DFT results

When monoclinic KMnZrF7 (space group C2/m, #12) is calculated with r2SCAN+U+rVV10, the formation energy per atom is -3.58 eV/atom.

When trigonal SbB<sub>3</sub>N<sub>3</sub> (space group P-3) is calculated with r2SCAN+rVV10, the shear modulus G is 55 GPa and the Young's modulus E is 137 GPa.

We ran r2SCAN+U on trigonal iron fluoride Fe<sub>5</sub>F<sub>18</sub> (space group P-31m) and found that its shear modulus G is 14 GPa and its Young's modulus E is 35 GPa.

We ran r2SCAN on the orthorhombic yttrium platinum oxide Y<sub>8</sub>Pt<sub>8</sub>O<sub>27</sub>(010) surface (space group Pmm2) and found that its ionisation energy is 4.66 eV.